Simulation summary

compound, system, method, remark, result
an isolated pair of neutral Ne and Na atoms, "lowest electronic state found, the interaction energy over the bare nuclei's repulsion", scalar-relativistic r2SCAN, not checked against measurements, screening function (0.35 Å apart) 0.174; screening function (0.4 Å apart) 0.140; screening function (0.45 Å apart) 0.114; screening function (0.5 Å apart) 0.0934; screening function (0.6 Å apart) 0.0664; screening function (0.7 Å apart) 0.0514
"threefold-coordinated Si atom with one dangling bond and three O neighbours, near the interface between SiO2 and Si0.5Ge0.5(001) strained to the Si lattice", "3.6 Å into the amorphous SiO2 from interface 2, total charge 0, reaction: Si• + HF → Si-F + H", RPBE, "one path at one site in one model; the released atom ends up bonded, not free; not checked against measurements", energy of the initial state relative to the neutral dangling bond alone and HF in the gas -0.05 eV; reaction energy from separated reactants to separated products -0.68 eV
reaction Rh(acac)(cod)* → Rh(cyclo[CH2CH2CHCHCH2CHCHCH])(acac)* + H* on Rh(111), "acac: acetylacetonate, cod: 1,5-cyclooctadiene", optB88-vdW//rev-vdW-DF2, the same calculation in rev-vdW-DF2 missed its lab check, activation barrier from the adsorbed reactant 0.89 eV; energy of the transition state relative to the gas-phase reactant -1.85 eV
an adatom of Cl on free-standing monolayer 1T-ZrS2, -, rev-vdW-DF2, a carrier spreads over the cell; its spin or shape changed in this method; not checked against measurements, binding energy of the free neutral atom to the sheet (positive if bound) 1.23 eV